Compound; Space group; Case; Theory; Theoretical band gap [eV]; expt.
AlTa; P-6m2, no. 187; -; TM; 0.00; AlTa (phase not stated): band gap = 0 eV (metallic, no gap)
Cl6Li2Re; R-3, no. 148; -; DD-r2SCANH; 4.31; -
3R-indium(II) selenide; -; (0001)-plane biaxial strain: -1%; HSE06+D3(BJ); 1.34; unstrained InSe (rhombohedral, R3m): band gap = 1.32 eV (indirect)
Hg3SSe2; P3m1; -; r2SCAN-L; 0.00; -